Simulation summary

Crystal  System  Method  Remark  Result
phosphorus impurity on the Si site at the C49 TiSi2(021)/Si(110) interface  0.6×10¹⁴ atoms/cm²  DFT (r2SCAN)  the contact is strongly strained; the reference site may not be converged; an idealized interface; this method failed its lab check  interface segregation energy E_seg with respect to bulk Si -1.12 eV; segregation energy from bulk C49-TiSi2 -0.61 eV
Si-site In at the interface of TiSi2(311) (C54 structure) with silicon (111)  1.3×10¹⁴ atoms/cm²  hybrid DFT (HSE06)  the contact is strongly strained; the reference site may not be converged; an idealized interface; the same calculation in r2SCAN failed its lab check  interface segregation energy E_seg with respect to bulk Si -1.48 eV; segregation energy referenced to the C54-TiSi2 interior (negative favours the interface) -1.19 eV; dopant partitioning energy, C54-TiSi2 relative to Si -0.29 eV